Simulation summary

Compound	Symmetry	Case	Method	Result
ScTaC2	Pmmn	-2% uniaxial strain along [100]	r2SCAN meta-GGA	N(E) within ~0.2 eV of E$_F$ 0.119 states/eV per atom; energy relative to the unstrained structure 6.983 meV atom⁻¹; stress along the uniaxial loading direction (positive for tension) -9.510 GPa
In$_5$IrYb	P4/mmm	-	v2-sregTM	N(E) within ~0.2 eV of E$_F$ 0.360 states/eV per atom